Simulation summary

the magnesium nickel oxide Mg3NiO4 (space group Pm-3m) was studied in r²SCAN+U, where its magnetic moment equals 0.00 Bohr magnetons per atom.
Within r2SCAN meta-GGA, CaAsP2 (space group P-1) is found to have a magnetic moment of 0.00 Bohr magnetons per atom.
AgCuHgSnS4 (space group I-4) was studied in r²SCAN+rVV10, where its magnetic moment equals 0.00 Bohr magnetons per atom.
Tc3Tl2S2 (space group C2/m) was studied in r²SCAN+rVV10 (remark: the magnetic order is undecided), where its magnetic moment equals 0.27 Bohr magnetons per atom.